fluorite-type CoSi2 in Fm-3m / PBEsol / resistivity ρ at 300 K 9.1 μΩ cm [lab value: resistivity 15 μΩ cm (single crystal, 298 K, high residual resistivity from defects)]